Crystal  Method  Remark  Result
amorphous Zn₂₃Si₁₂.₃Sn₅.₇O₅₉  r2SCAN+rVV10  a learned potential made the glass  density ρ 4.62 g cm⁻³
amorphous silicon-arsenic-tellurium-selenium (15 at.% Si, 25 at.% As, 22.2 at.% Te and 37.8 at.% Se)  a learned potential  -  density ρ 4.104 g cm⁻³; number density 30.468 atoms/nm³; mean coordination number ⟨r⟩ 2.574
amorphous germanium-tellurium-sulfur (6 at.% Ge, 77 at.% Te and 17 at.% S)  r2SCAN+rVV10  a learned potential made the glass; the alloy has partly unmixed  density ρ 5.19 g cm⁻³
amorphous In₁₈Zn₁₀.₄W₆.₁Ga₃.₈O₆₁.₆  r2SCAN+rVV10  a learned potential made the glass  density ρ 6.56 g cm⁻³
amorphous Zn57Al18Si18Sn7 oxide  r2SCAN+rVV10  a learned potential made the glass  density ρ 4.61 g cm⁻³
amorphous Si₃₁.₄Al₂.₄O₆₆.₃  r2SCAN+rVV10  a learned potential made the glass  density ρ 2.275 g cm⁻³; Young's modulus E 72.177 GPa; average cation coordination number 3.990; average bond distance 1.628 Å; formation energy -2.965 eV per atom
amorphous IGZO (In:Zn:Ga = 55:39:6)  r2SCAN+rVV10  a learned potential made the glass  density ρ 6.303 g cm⁻³; Young's modulus E 102.451 GPa; average cation coordination number 4.941; average bond distance 2.088 Å; formation energy -1.699 eV per atom
amorphous La₂₂.₂Ti₉.₃Zr₃.₇Si₁.₉O₆₃  r2SCAN+rVV10  a learned potential made the glass  density ρ 5.59 g cm⁻³
amorphous Si₂₈.₄La₈O₅₃.₅N₁₀.₂  r2SCAN+rVV10  a learned potential made the glass  density ρ 3.513 g cm⁻³; Young's modulus E 86.812 GPa; average cation coordination number 4.588; average bond distance 1.928 Å; formation energy -2.817 eV per atom
amorphous Al₁₈.₆Zr₁₀.₆Hf₇.₃O₆₃.₆  r2SCAN+rVV10  a learned potential made the glass  density ρ 5.383 g cm⁻³; Young's modulus E 152.790 GPa; average cation coordination number 5.406; average bond distance 1.986 Å; formation energy -3.453 eV per atom
amorphous silicon-tellurium (22 at.% Si and 78 at.% Te)  r2SCAN+rVV10  a learned potential made the glass  density ρ 4.830 g cm⁻³; Young's modulus E 16.380 GPa; mean coordination 2.507; average bond distance 2.619 Å; formation energy 0.049 eV per atom
amorphous As24Sn10Se66  r2SCAN+rVV10  a learned potential made the glass  density ρ 4.540 g cm⁻³; Young's modulus E 16.420 GPa; mean coordination 2.483; average bond distance 2.472 Å; formation energy -0.101 eV per atom